Computed values

ZrTi3N (Pm-3m), neutral Ti-on-Zr antisite, 35-atom cell, from the pure elements by r²SCAN+SOC (remark: doubtful: it includes the strain energy of another functional's geometry) -> formation enthalpy -0.26 eV
L12 VCo$_3$, W replacing Co, 1-in-24 replacement by N12 -> density of states N(E) averaged over approximately E$_F$ ± 0.4 eV 1.064 states/eV per atom